{"formula": "bare TiN(100)", "case": "bis(ethylcyclopentadienyl)ruthenium adsorbed on a full inhibitor layer of CF3C2H4SH (bound by CF3C2H4SH → C3H4SF3* + ½ H2; 5.6 per nm²), less one molecule per cell,, 1.78 nm² cell", "xc": "r2SCAN+rVV10", "shortest distance from the molecule's H to an inhibitor's F [Å]": 2.41, "Ru height of the precursor above the pristine layer's top heavy atom [Å]": 2.3, "net Bader charge of the adsorbed molecule [e]": 0.23}